DFT results

| formula | space group | method | net moment [μB/atom] |
|---|---|---|---|
| Cs$_3$BSe$_3$ | #167 | r2SCAN | 0.00 |